With DD-PBE0, we obtain for O2 as a molecular interstitial in an amorphous oxide with cation composition In:Ga = 3:1 (Fermi energy at the conduction band edge, relative to gaseous O2) (remark: a learned potential made the glass; not checked against measurements, and a related check on crystals missed; without dispersion) a std. dev. of E_form over sites bordering voids at charge 0 of 0.24 eV, a std. dev. of E_form over sites bordering voids at charge -1 of 0.31 eV and a std. dev. of E_form over sites bordering voids at charge -2 of 0.24 eV.

Calculations on interstitial O2 in a-InGaZnO with In:Ga:Zn = 1:1:2 (Fermi energy at the conduction band edge, relative to gaseous O2) with HSE06 hybrid DFT (remark: a learned potential made the glass; not checked against measurements, and a related check on crystals missed; without dispersion) yield a std. dev. of E_form over sites bordering voids at charge -1 of 0.49 eV and a std. dev. of E_form over sites bordering voids at charge -2 of 0.60 eV.

Calculations on O2 as a molecular interstitial in an amorphous oxide with cation composition Ga:Zn = 2:1 (Fermi energy at the conduction band edge, relative to gaseous O2) with HSE06 hybrid DFT (remark: a learned potential made the glass; not checked against measurements, and a related check on crystals missed; without dispersion) yield a std. dev. of E_form over sites bordering voids at charge 0 of 0.35 eV, a std. dev. of E_form over sites bordering voids at charge -1 of 0.32 eV and a std. dev. of E_form over sites bordering voids at charge -2 of 0.49 eV.